First-principles data

COOH_ad on the iridium (111) facet already bearing Cp ligands at a surface density of 1.9 nm⁻², lateral cell area: 1.61 nm²; rev-vdW-DF2 (remark: this method missed its lab check on clean surfaces; the layer has a lower arrangement that the search missed); E_form (ref. H2O(g), CH4(g), H2(g)) 1.03 eV